First-principles data

| formula | system | functional | remark | result |
|---|---|---|---|---|
| acetic acid-induced Si–O scission in Si(OH)3-OSiH3 (a cluster mimicking SiO2) in aqueous medium | extra explicit waters: 3, etchant: 1 M, mechanism: associative, path: alternative to the lowest found | PBE0-D3(BJ)/SMD//B3LYP-D4 | this method missed its lab check | Gibbs free energy barrier at 25 °C (largest rise from the reactants or any preceding minimum) 83.6 kJ/mol |
| water attack on cluster-modeled GeO2 (Ge(OH)3-OGeH3) with Ge-O bond rupture in aqueous solution | 3 additional explicit water molecules, pure water, associative mechanism | ωB97M-V/C-PCM//B3LYP-D4 | this method missed its lab check | Gibbs free energy barrier at 25 °C (largest rise from the reactants or any preceding minimum) 70.1 kJ/mol; log10 of the per-bond transition state theory rate in s⁻¹ at 25 °C in pure H2O 0.5 |
| H3PO4-mediated Si–O bond hydrolysis in Si(OSiH3)2(OCH3)–OSiH3 (SiO2 cluster model) in water | explicit solvation by 3 further H2O, 1 mol dm⁻³ etchant, by an associative mechanism | LC-ωPBE-D3(BJ)/SMD//B3LYP-D4 | this method missed its lab check | Gibbs free energy barrier at 25 °C (largest rise from the reactants or any preceding minimum) 99.0 kJ/mol; log10 of the pseudo-first-order Eyring rate constant per bond in s⁻¹ at 25 °C and 1 mol/L etchant -4.6 |
| aqueous-phase scission of the tantalum–oxygen bond in TaO(OH)2-OTaO(OH)2 (a molecular model for Ta2O5) by NH3 | explicit solvation by 3 further H2O, 1 mol dm⁻³ etchant, mechanism in which the metal first coordinates the new ligand | PBE0-D3(BJ)/SMD//B3LYP-D4 | this method missed its lab check; the metal has fewer neighbors than in many solids, so may react far more easily than its film; the metal may hold too few waters; ωB97M-V's barriers on metals are below measured ones; forms with a further bridge, which can be much lower, were left out | Gibbs free energy barrier at 25 °C (largest rise from the reactants or any preceding minimum) 62.6 kJ/mol; log10 of the pseudo-first-order Eyring rate constant per bond in s⁻¹ at 25 °C and 1 mol/L etchant 1.8 |
| aqueous oxidation of the Si-Si bond of SiH2(OH)-SiH2BH3⁻ (a cluster model of boron-doped silicon) by peracetic acid | alternative to the lowest reaction path found, via single-step oxidation, 3 extra explicit waters, c(etchant) = 1 mol/L | PBE0-D3(BJ)/SMD//B3LYP-D4 | this method missed its lab check | Gibbs free energy barrier at 25 °C (largest rise from the reactants or any preceding minimum) 85.5 kJ/mol |
| aqueous etching reaction in which HF acts with ethanoic acid to split the Si–N bond of Si(OH)3-N(SiH3)2 (a model cluster for Si3N4) | extra explicit H2O: 3, etchant: 1 mol/L, preassociated, mechanism: associative, path: alternative to lowest found | r2SCAN-D4/SMD//B3LYP-D4 | this method missed its lab check; ωB97M-V's Si-N barriers are far below those from measured etch rates | Gibbs free energy barrier at 25 °C (largest rise from the reactants or any preceding minimum) 60.5 kJ/mol |
| aqueous cleavage of the Si-O bond of Si(OH)-O at a corner of the cube Si8O12, whose other corners bear H (a cluster model of SiO2) by H3PO4 | explicit solvation by 3 further H2O, 1 mol dm⁻³ etchant, by an associative mechanism | PBE0-D3(BJ)/SMD//B3LYP-D4 | this method missed its lab check | Gibbs free energy barrier at 25 °C (largest rise from the reactants or any preceding minimum) 80.6 kJ/mol; log10 of the pseudo-first-order Eyring rate constant per bond in s⁻¹ at 25 °C and 1 mol/L etchant -1.3 |
| the aqueous cleavage of the Hf-O bond of Hf(OH)3-OAl(OH)2(H2O) (a cluster model of doped or mixed HfO2) by acid hydrolysis with H3O⁺ | 3 further explicit waters, etchant at 1 mol/L, hydrolysis | ωB97M-V/SMD//B3LYP-D4 | this method missed its lab check; the metal has fewer neighbors than in many solids, so may react far more easily than its film; the metal may hold too few waters; ωB97M-V's barriers on metals are below measured ones; forms with a further bridge, which can be much lower, were left out | Gibbs free energy barrier at 25 °C (largest rise from the reactants or any preceding minimum) 44.1 kJ/mol; log10 of the pseudo-first-order Eyring rate constant per bond in s⁻¹ at 25 °C and 1 mol/L etchant 5.1 |
| aqueous cleavage of the Si-C bond of SiF-CH2 at a corner of the cage Si4(CH2)6, whose other corners bear H (a cluster model of SiC) by water | pure water, 3 explicit water molecules added, associative alternative to the lowest pathway identified | PBE0-D3(BJ)/SMD//B3LYP-D4 | this method missed its lab check | Gibbs free energy barrier at 25 °C (largest rise from the reactants or any preceding minimum) 192.8 kJ/mol |
| aqueous cleavage of the Sb-O bond of Sb(OH)2-OSb(OH)2 (a cluster model of the native oxide of a III-V compound of Sb) by H3PO4 | explicit solvation by 3 further H2O, 1 mol dm⁻³ etchant, by an associative mechanism | ωB97M-V/SMD//B3LYP-D4 | this method missed its lab check | Gibbs free energy barrier at 25 °C (largest rise from the reactants or any preceding minimum) 24.6 kJ/mol; log10 of the pseudo-first-order Eyring rate constant per bond in s⁻¹ at 25 °C and 1 mol/L etchant 8.5; log_10 of the per-bond second-order Eyring rate constant (M⁻¹ s⁻¹) at 25 °C in the dilute limit 8.5 |
| aqueous cleavage of the Si-H bond of Si(SiH3)(NH2)(OH)-H (a cluster model of silicon with nitrogen) by OH⁻ | explicit solvation by 3 further H2O, 1 mol dm⁻³ etchant, by an associative mechanism | r2SCAN-D4/SMD//B3LYP-D4 | this method missed its lab check | Gibbs free energy barrier at 25 °C (largest rise from the reactants or any preceding minimum) 47.7 kJ/mol; log10 of the pseudo-first-order Eyring rate constant per bond in s⁻¹ at 25 °C and 1 mol/L etchant 4.4 |
| combined attack of H3PO4(aq) and H3O⁺(aq) that cleaves the Si–N bond in silicon nitride modeled as the cluster Si(OH)3-N(SiH3)2 | 3 additional explicit water molecules, 1 M preassociated etchant, associative pathway | ωB97M-V/C-PCM//B3LYP-D4 | this method missed its lab check; ωB97M-V's Si-N barriers are far below those from measured etch rates | Gibbs free energy barrier at 25 °C (largest rise from the reactants or any preceding minimum) 41.4 kJ/mol; per-bond log10 TST rate (rate in s⁻¹) for 1 M preassociated etchant at T = 25 °C 5.5 |
| aqueous-phase scission of the silicon–nitrogen bond in Si(NH2)3-N(CH3)2 (a molecular model for SiCN) by H3PO4 | extra explicit waters: 3, etchant: 1 M, mechanism: associative, path: alternative to the lowest found | PBE0-D3(BJ)/SMD//B3LYP-D4 | this method missed its lab check; ωB97M-V's Si-N barriers are far below those from measured etch rates | Gibbs free energy barrier at 25 °C (largest rise from the reactants or any preceding minimum) 53.8 kJ/mol |
| Si(NH2)2F-NHSiH3 + HF reaction in water (Si–N bond breaking, silicon nitride cluster model) | explicit solvation by 2 further H2O, 1 mol dm⁻³ etchant, by an associative mechanism | LC-ωPBE-D3(BJ)/SMD//B3LYP-D4 | this method missed its lab check; probably overstates the barrier, as another protonated group would leave first; ωB97M-V's Si-N barriers are far below those from measured etch rates | Gibbs free energy barrier at 25 °C (largest rise from the reactants or any preceding minimum) 57.0 kJ/mol; log10 of the pseudo-first-order Eyring rate constant per bond in s⁻¹ at 25 °C and 1 mol/L etchant 2.8 |
| cleavage of the SiHF-Si backbond by HF2⁻ in water on an edge of the H-capped Si10 cage model of Si(100) | extra explicit waters: 3, etchant: 1 M, mechanism: associative, path: alternative to the lowest found | r2SCAN-D4/SMD//B3LYP-D4 | this method missed its lab check; rough, as a constrained structure stands in for a saddle | Gibbs free energy barrier at 25 °C (largest rise from the reactants or any preceding minimum) 57.6 kJ/mol |
| F⁻-mediated splitting of GeH(SiH3)F-SiH3 (SiGe model cluster) at its Ge–Si bond under aqueous conditions | with 3 extra explicit water molecules and 1 M etchant, via a direct route with no adduct, other than the lowest route identified | r2SCAN-D4/SMD//B3LYP-D4 | this method missed its lab check; rough, as a constrained structure stands in for a saddle; ωB97M-V's barriers for Ge and SiGe are far above those from measured etch rates | Gibbs free energy barrier at 25 °C (largest rise from the reactants or any preceding minimum) 136.8 kJ/mol |
| Si–Si bond cleavage in SiH2(OH)-Si(GeH3)3 (SiGe cluster model) by H2O in aqueous solution | pure water, 3 explicit water molecules added, associative alternative to the lowest pathway identified | ωB97M-V/SMD//B3LYP-D4 | this method missed its lab check | Gibbs free energy barrier at 25 °C (largest rise from the reactants or any preceding minimum) 93.1 kJ/mol |
| aqueous acid attack by H3O⁺ on cluster-modeled SiO2 (Si(OH)2F-OSi(OH)3) with hydrolytic Si-O bond rupture | explicit solvation by 3 further H2O, 1 mol dm⁻³ etchant, by an associative mechanism | r2SCAN-D4/SMD//B3LYP-D4 | this method missed its lab check; probably too high, as the hydronium must stay beside the bond | Gibbs free energy barrier at 25 °C (largest rise from the reactants or any preceding minimum) 70.3 kJ/mol; log10 of the pseudo-first-order Eyring rate constant per bond in s⁻¹ at 25 °C and 1 mol/L etchant 0.5 |
| aqueous PO(OH)2-OPO(OH)2 + OH⁻ reaction (P–O cleavage, cluster model of phosphosilicate glass) | dissociative route in 1 M etchant with 3 extra explicit solvent waters | r2SCAN-D4/SMD//B3LYP-D4 | this method missed its lab check | Gibbs free energy barrier at 25 °C (largest rise from the reactants or any preceding minimum) 110.2 kJ/mol; log10 of the pseudo-first-order Eyring rate constant per bond in s⁻¹ at 25 °C and 1 mol/L etchant -6.5 |
| Si–O scission in Si(OH)3-OH by H3PO4(aq) | extra explicit waters: 3, etchant: 1 M, mechanism: associative, path: alternative to the lowest found | PBE0-D3(BJ)/SMD//B3LYP-D4 | this method missed its lab check | Gibbs free energy barrier at 25 °C (largest rise from the reactants or any preceding minimum) 57.7 kJ/mol |
| aqueous acid attack by H3O⁺ on cluster-modeled SiO2 (Si(OH)3-OSi(OH)3) with hydrolytic Si-O bond rupture | extra explicit waters: 3, etchant: 1 M, mechanism: associative, path: alternative to the lowest found | DLPNO-CCSD(T)/CBS//B3LYP-D4 plus ωB97M-V/SMD solvation | this method missed its lab check; probably too high, as the hydronium must stay beside the bond | Gibbs free energy barrier at 25 °C (largest rise from the reactants or any preceding minimum) 97.5 kJ/mol |
| the aqueous cleavage of the Si-C bond of Si(CH2SiH3)2F-CH2SiH3 (a cluster model of SiC or SiCO) by HF2⁻ | 3 further explicit waters, etchant at 1 mol/L, direct path with no adduct | ωB97M-V/SMD//B3LYP-D4 | this method missed its lab check; B3LYP-D4 and ωB97M-V disagree, so the saddle may be misplaced | Gibbs free energy barrier at 25 °C (largest rise from the reactants or any preceding minimum) 153.7 kJ/mol; log10 of the pseudo-first-order Eyring rate constant per bond in s⁻¹ at 25 °C and 1 mol/L etchant -14.1; log_10 of the per-bond second-order Eyring rate constant (M⁻¹ s⁻¹) at 25 °C in the dilute limit -14.1 |
| attack of aqueous HF, accompanied by HCl, that breaks the Si–Si bond of the Si cluster model Si(SiH3)F2-SiH3 | microsolvated by 3 additional waters, 1 M etchant with its components preassociated, direct no-adduct channel other than the lowest identified | r2SCAN-D4/SMD//B3LYP-D4 | this method missed its lab check | Gibbs free energy barrier at 25 °C (largest rise from the reactants or any preceding minimum) 105.6 kJ/mol |
| aqueous Ge(GeH3)2(OH)–H + F⁻ reaction (Ge–H scission, cluster model of germanium) | direct reaction in 1 M etchant without forming an adduct, 3 extra explicit solvent waters | PBE0-D3(BJ)/SMD//B3LYP-D4 | this method missed its lab check; rough, as its top isn't a saddle; ωB97M-V's barriers for Ge and SiGe are far above those from measured etch rates | Gibbs free energy barrier at 25 °C (largest rise from the reactants or any preceding minimum) 145.3 kJ/mol; log10 of the pseudo-first-order Eyring rate constant per bond in s⁻¹ at 25 °C and 1 mol/L etchant -12.7 |
| aqueous cleavage of the Si-N bond of Si(NH2)-NH at a corner of the cage Si4(NH)6, whose other corners bear H (a cluster model of silicon nitride) by acid hydrolysis with H3O⁺ | with 3 extra explicit water molecules and 1 M etchant, via a direct route with no adduct, other than the lowest route identified | ωB97M-V/C-PCM//B3LYP-D4 | this method missed its lab check; ωB97M-V's Si-N barriers are far below those from measured etch rates | Gibbs free energy barrier at 25 °C (largest rise from the reactants or any preceding minimum) 13.1 kJ/mol |
| aqueous cleavage of the Si-N bond of Si(NH2)2(OH)-NHSiH3 (a cluster model of silicon nitride) by NH2OH (by its O) | extra explicit waters: 3, etchant: 1 M, mechanism: associative, path: alternative to the lowest found | ωB97M-V/C-PCM//B3LYP-D4 | this method missed its lab check; ωB97M-V's Si-N barriers are far below those from measured etch rates | Gibbs free energy barrier at 25 °C (largest rise from the reactants or any preceding minimum) 80.1 kJ/mol |
| hydrolytic Si–N scission mediated by aqueous H3PO4 in a Si(NH2)3-NHSi(NH2)3 cluster representing silicon nitride | extra explicit waters: 3, etchant: 1 M, mechanism: associative, path: alternative to the lowest found | ωB97M-V/C-PCM//B3LYP-D4 | this method missed its lab check; ωB97M-V's Si-N barriers are far below those from measured etch rates | Gibbs free energy barrier at 25 °C (largest rise from the reactants or any preceding minimum) 38.0 kJ/mol |
| the aqueous cleavage of the Si-O bond of Si(OSiH3)F2-OSiH3 (a cluster model of SiO2) by water (helped by acetic acid) | 3 further explicit waters, etchant at 1 mol/L, associative path | PBE0-D3(BJ)/SMD//B3LYP-D4 | this method missed its lab check | Gibbs free energy barrier at 25 °C (largest rise from the reactants or any preceding minimum) 50.1 kJ/mol; log10 of the pseudo-first-order Eyring rate constant per bond in s⁻¹ at 25 °C and 1 mol/L etchant 4.0 |
| wet-etch step in which aqueous H2O2 breaks the Hf-O bond of the HfO2 cluster model Hf(OH)3-OHf(OH)3 while keeping its own O-O bond | explicit solvation by 3 extra H2O, etchant conc. 1 M, alternate mechanism to the lowest found, via initial addition of the new ligand to the metal | PBE0-D3(BJ)/SMD//B3LYP-D4 | this method missed its lab check; the metal has fewer neighbors than in many solids, so may react far more easily than its film; the metal may hold too few waters; ωB97M-V's barriers on metals are below measured ones; forms with a further bridge, which can be much lower, were left out | Gibbs free energy barrier at 25 °C (largest rise from the reactants or any preceding minimum) 56.7 kJ/mol |
| Si-N cleavage reaction in silicon nitride wet etching by aqueous OH⁻ (model cluster Si(NH2)2F-NHSiH3) | extra explicit waters: 4, etchant: 1 M, mechanism: associative, path: alternative to the lowest found | PBE0-D3(BJ)/SMD//B3LYP-D4 | this method missed its lab check; ωB97M-V's Si-N barriers are far below those from measured etch rates | Gibbs free energy barrier at 25 °C (largest rise from the reactants or any preceding minimum) 56.8 kJ/mol |
| water attack on cluster-modeled SiO2 (Si(OH)3-OSiF3) with Si-O bond rupture in aqueous solution | pure water, 3 explicit water molecules added, associative alternative to the lowest pathway identified | ωB97M-V/SMD//B3LYP-D4 | this method missed its lab check | Gibbs free energy barrier at 25 °C (largest rise from the reactants or any preceding minimum) 82.2 kJ/mol |
| aqueous acid attack by H3O⁺ on cluster-modeled ZrO2 (ZrF3-OZr(OH)3) with hydrolytic Zr-O bond rupture | reactants plus 3 explicit H2O, etchant conc. 1 M, hydrolysis route | PBE0-D3(BJ)/SMD//B3LYP-D4 | this method missed its lab check; the metal has fewer neighbors than in many solids, so may react far more easily than its film; the metal may hold too few waters; ωB97M-V's barriers on metals are below measured ones; forms with a further bridge, which can be much lower, were left out | Gibbs free energy barrier at 25 °C (largest rise from the reactants or any preceding minimum) 47.1 kJ/mol; log10 of the pseudo-first-order Eyring rate constant per bond in s⁻¹ at 25 °C and 1 mol/L etchant 4.5 |